Computed values

rev-vdW-DF2//PBE0-D3(BJ) gives the gas-phase reaction CHCCHCHCHO → CHCCHCHCO + H a reaction enthalpy at 298 K of 332.7 kJ/mol.

r2SCAN+rVV10 predicts that the reaction SiH2Cl2(g) → SiH2Cl* + Cl* (dissociative adsorption; SiH2Cl goes to the Si atom and Cl to the Ga atom) at the two atoms of one dimer (bare Si and bare Ga) on otherwise H-covered Si(001)-2×1 (2.36 nm² cell) has a length of the new Si-Si bond in the product of 2.34 Å and a length of the new Cl-Ga bond in the product of 2.19 Å.

r2SCAN ΔSCF on r2SCAN+rVV10 geometries gives an O atom (bonded to H and C; donating an H bond to O) of intact adsorbed CF3COOH on dried amorphous SiO$_2$ surface with strained, exposed Si and a free OH density of 1.4 nm⁻² (0.69 nm⁻² coverage) (remark: its lab check passed, but had no case like this; one small patch, and a learned potential made the glass; the surface is metastable, as it has a lower form; at best metastable, as a reacted form is lower; less sure, as electrons probably drifted into a level that the hole pulls down) a core-level O 1s binding energy (from the vacuum level of the adsorbate-free surface, calibrated to one measured line) of 541.11 eV, a core-level O 1s binding-energy shift (relative to the substrate's own line) of 2.94 eV and a final-state (screening) part of the O 1s shift (relative to the substrate's own line) of 0.10 eV.

transition-state theory on r2SCAN+rVV10 gives MoO2Cl2 adsorbed on a full inhibitor layer of trimethoxy(propyl)silane (bound by Si(nPr)(OMe)3 → SiC5H13O2* + CH2O* + ½ H2; 2.0 per nm²) on bare Mo(110) slab (surface cell area 1.54 nm²) (remark: not checked against measurements; it binds more strongly between the inhibitors; the adsorbed precursor is ionized, so this holds only at about one per cell; with estimated vibrations) a Arrhenius activation energy of molecular desorption (400 °C) of 0.96 eV, a log10 of the prefactor of molecular desorption in s⁻¹ (400 °C) of 16.4, a log10 of the rate constant of molecular desorption in s⁻¹ (250 °C) of 7.2, a log10 of the rate constant of molecular desorption in s⁻¹ (400 °C) of 9.3 and a log10 of the rate constant of molecular desorption in s⁻¹ (550 °C) of 10.5.

r2SCAN predicts that a P substitutional on Si in beta-silicon nitride (M$_{tot}$ = 1 μ_B at q = 0, M$_{tot}$ = 0 μ_B at q = -1, metastable state at q = 0) (remark: one charge is never the lowest (negative U); it has rearranged away from the named sites; one vibration describes it poorly; such values missed their lab check) has a Huang Rhys factor (charge 0, from the geometry of charge -1) of 29, an effective phonon energy (charge 0, along the 0/-1 configuration coordinate) of 65 meV, a Huang Rhys factor (charge -1, from the geometry of charge 0) of 54, an effective phonon energy (charge -1, along the 0/-1 configuration coordinate) of 44 meV and an emission width at 0 K (hole capture at charge -1) of 0.43 eV.

rev-vdW-DF2 gives the transition state for C diffusion into Si-terminated CoSi$_2$(111) (C coverage 2.0 atoms/nm², between the most stable subsurface sites at depths of up to 2.58 Å and 2.58–5.16 Å) (remark: the saddle leads to a state with a displaced host atom) a height of C above the clean surface's top atoms of -4.57 Å, a distance from C to the nearest Si of 1.80 Å, a distance from C to the nearest Co of 1.87 Å and a Bader charge of C of -2.06 e.

transition-state theory on HSE06-D3(BJ)//r2SCAN+rVV10 with a ωB97M-V cluster correction predicts that the reaction SiCl4(g) → SiCl3* + Cl* (dissociative adsorption) at the two atoms of the upper terrace's last dimer (bare Si and bare Si) on otherwise hydrogen-terminated Si(001) 2x1 surface with rebonded SB-type steps (4.73 nm² supercell) (remark: r2SCAN+rVV10 missed its lab check on barriers; a barrierless path may exist) has a log10 of the rate of crossing the barrier in s⁻¹ (from the gas at 1 Torr, per free site, 400 °C) of 1.0, a log10 of the rate of crossing the barrier in s⁻¹ (from the gas at 1 Torr, per free site, 600 °C) of 1.2, a log10 of the rate of crossing the barrier in s⁻¹ (from the gas at 1 Torr, per free site, 800 °C) of 1.4, a log10 of the rate of crossing the barrier in s⁻¹ (from the gas at 1 Torr, per free site, 1000 °C) of 1.6, a log10 of the rate constant of crossing the barrier in s⁻¹ (from the adsorbed state, 400 °C) of 8.4 and a log10 of the rate constant of crossing the barrier in s⁻¹ (from the adsorbed state, 600 °C) of 9.3.

HSE06 on r2SCAN geometries predicts that a metal with a share of the trapped electrons at an O vacancy holding one H (charge -1; with two electrons trapped on metals) in a-InGaZnO (In:Ga:Zn = 1:3:6) (remark: such values missed their lab check; a learned potential made the glass; some sites may ionize in a larger cell; some sites aren't minima in HSE06; some sites include a lasting rearrangement of the glass; most sites are probably less stable than at charge +1) has a size of the quadrupole coupling C_Q of ⁷¹Ga (mean over 7 sites where that is Ga) of 23.0 MHz, a size of the quadrupole coupling C_Q of ⁷¹Ga (lowest of 7 sites where that is Ga) of 18.1 MHz, a size of the quadrupole coupling C_Q of ⁷¹Ga (highest of 7 sites where that is Ga) of 31.2 MHz and a scatter (1σ) of the size of the quadrupole coupling C_Q of ⁷¹Ga (over 7 sites where that is Ga) of 4.1 MHz.

HSE06 ΔSCF on r2SCAN+rVV10 geometries gives a Cl atom (bonded to Al, and to In of the surface) of intact adsorbed AlCl3 on pristine surface of amorphous InGaZnO$_4$ (0.86 nm⁻² coverage) (remark: not checked against measurements; one small patch, and a learned potential made the glass) a core-level Cl 2p3/2 binding-energy shift (relative to Cl bonded to Al in gaseous AlCl3) of -1.63 eV.

r2SCAN + spin-orbit coupling predicts that tetragonal Mg$_2$Ir$_5$B$_2$As (P4/mbm) (r²SCAN geometry) has a product ρλ of resistivity and mean free path (constant mean free path, along a) of 42.5 ×10⁻¹⁶ Ω m², a product ρλ of resistivity and mean free path (constant mean free path, along c) of 10.4 ×10⁻¹⁶ Ω m² and a product ρλ of resistivity and mean free path (constant mean free path, from the conductivity's mean over directions) of 21.0 ×10⁻¹⁶ Ω m².

HSE06 on r2SCAN geometries gives an O atom (bonded to 3 In; 3.47 Å from the defect) at interstitial H (charge -1; as a hydroxyl; nearest metals Zn at 2.6 Å, In at 2.8 Å, In at 2.9 Å, In at 3.1 Å and In at 3.1 Å) in a-InGaZnO (In:Ga:Zn = 5:1:3) (remark: such values missed their lab check; a learned potential made the glass; metals trap two of the electrons, and in HSE06 such forms are almost never as stable as charge +1; includes a lasting rearrangement of the glass) a quadrupole coupling C_Q of ¹⁷O of 4.66 MHz.

PBEsol gives a single Cu adatom at an A-type step on Cu(111) with Ni in every other edge site (remark: the same calculation in r2SCAN+rVV10 missed its lab check on metal adatoms; the added element's arrangement is assumed) an adsorption energy at the step's foot, from the free atom (negative if bound) of -3.871 eV.

RPBE//r2SCAN+rVV10 gives the reaction BuSH → SBu* + H* (by S-H scission; BuSH = butanethiol) on bare Co(0001) slab (surface cell area 0.84 nm²) (remark: r2SCAN+rVV10 missed its lab check on barriers) an activation barrier (from the adsorbed state) of 0.26 eV and a transition-state energy (relative to the separated reactants) of 0.08 eV.

r2SCAN on HSE06 geometries predicts that a N substitutional on O paired with a C substitutional on O in beta-gallium oxide (C2/m) (charge 0, spin 1/2, on the O site with 3 Ga at a mean 1.87 Å and the O site with 3 Ga at a mean 1.87 Å, about Cs symmetry, nucleus: Ga with 5 O at 1.94 to 2.10 Å and 1 N at 2.06 Å, 2.94 Å from the atom with the most spin) (remark: this charge is never the stable one; the isotropic part lacks core polarization; in a test radical the isotropic part was over 25% off the all-electron value) has an isotropic ⁶⁹Ga hyperfine coupling a of -23.7 MHz and an axial ⁶⁹Ga hyperfine coupling b (A∥ = a + 2b) of -0.55 MHz.

r2SCAN predicts that a Cu substitutional on Zr in polar orthorhombic zirconia has a Bader charge of the Cu atom (defect charge +4) of 1.39 e, a Bader charge of the Cu atom (defect charge +3) of 1.36 e, a Bader charge of the Cu atom (defect charge +1) of 1.44 e, a Bader charge of the Cu atom (defect charge -1) of 1.45 e, a Bader charge of the Cu atom (defect charge -2) of 1.24 e and a Bader charge of the Cu atom (defect charge -3) of 0.76 e.

rev-vdW-DF2 predicts that N$_2$ on unpassivated NiAl(110) (molecular adsorbate, areal density 1.08 nm⁻²) has a shortest bond from adsorbate N to surface Ni of 1.85 Å.

r2SCAN+rVV10//rev-vdW-DF2 predicts that the reaction cyclo[CH(SiI3)CHCHCHCH]* → (Cp)* + SiI3* on Sc/Si-terminated ScSi(010) (axes c < a < b) (remark: the same calculation in rev-vdW-DF2 missed its lab check; it probably has a faster way to split; only an estimate, as no saddle converged; a reactant or product has no intact minimum) has an energy of the transition state relative to the gas-phase reactant of -1.44 eV.

r2SCAN-D4//ωB97X-D3(BJ) predicts that the formation of the SeO⁺/O⁻ ion pair in electron collisions with free SeO$_2$ molecules (remark: not checked against measurements) has a thermochemical threshold energy at 0 K of 12.79 eV.

rev-vdW-DF2 gives Cl in place of one Si atom 0.6 Å below the Ni-terminated δ-Ni2Si(100) surface (axes b < a < c, Cl relaxes off the site) (remark: this method missed its lab check on pure metals; the clean slab may be magnetic) a substitution energy (Cl taken from gaseous HCl minus ½ H2, Si returned to solid Si) of 0.63 eV.

r2SCAN gives rhenium on a ruthenium site at an I1-type (0001) stacking fault in hexagonal ruthenium (Ru) (P6$_3$/mmc) (remark: this method missed its lab check; the reference site may not be converged) a change in the fault energy per 1% of sites (estimated for a dilute random solution) of -0.2 mJ/m².

rev-vdW-DF2 predicts that the elementary step CH$_3$C(O)NCH* + O* → CH$_3$C(O)NC* + OH* on Ir(111) (remark: not checked against measurements) has a reaction energy (each species adsorbed separately) of 0.00 eV.

r2SCAN+rVV10 on rescaled r2SCAN geometries predicts that one H atom captured by the Nb monovacancy in hexagonal niobium nitride (NbN) (P$\bar{6}$m2) (H with 2 Nb and 4 N neighbors, including Nb vacancy formation, chemical potentials from gaseous H$_2$ for H and the pure element for Nb) (remark: not checked against measurements) has a solution energy (without zero-point energy) of 3.82 eV and a solution energy (with zero-point energy from r2SCAN) of 3.93 eV.

HSE06 predicts that Bi on Ge's site next to a vacancy of Ge in diamond-cubic Ge (Fd-3m) (net spin 1 μB at charge 0 and 2 μB at charge -1) (remark: the spin is unsure; depends on the cell's size; such barriers missed their lab check, and real ones can be far lower) has a Marcus capture barrier (hole capture at charge -1) of 0.45 eV.

r2SCAN predicts that a Ta interstitial in trigonal lithium niobate (remark: the guest may have taken a host atom's site) has a distance from the Ta atom to its nearest neighbour, O (charge +5) of 1.93 Å.